Task: estimate the HSE06 result for germanium replacing oxygen (Ge_O) in corundum-type gallium sesquioxide (sublattice concentration 1/24).
Answer: energy of substitution 8.30 eV

Q: What does PET-OMAD-S+D3(BJ) (machine-learned potential) give for K substituting for Ba in BaP3 (space group P21/c) (1 in 8)?
A: The energy of substitution is 1.76 eV.

Task: estimate the HSE06 result for rubidium replacing strontium (Rb_Sr) in Sr2Cu3O5 (space group Cmmm) (sublattice concentration 1/8) (remark: doubtful: it includes the strain energy of another functional's geometry).
Answer: energy of substitution 4.13 eV

Task: estimate the r2SCAN result for aluminum replacing cadmium (Al_Cd) (site 3 of 6) in Cd6ZnSTe6 (space group P1) (sublattice concentration 1/12).
Answer: energy of substitution 1.03 eV